Calculated properties

According to r²SCAN, Zn2PdLi (space group Fm-3m) has a 300 K resistivity of 8-nm-wide square nanowires calculated with the r²SCAN functional of 17.0 μΩ·cm.